formula & symmetry & functional & result \\
\hline
ZnScO2 & Pc & r²SCAN & formation energy -2.74 eV/atom \\
Y$_2$AgV$_9$S$_{18}$ & C2/m & r²SCAN & volumetric mass density 3.73 g/cm^3; energy relative to competing phases 47 meV per atom; E$_{coh}$ 4.84 eV/atom; density of states at the Fermi energy 0.12 per eV per atom \\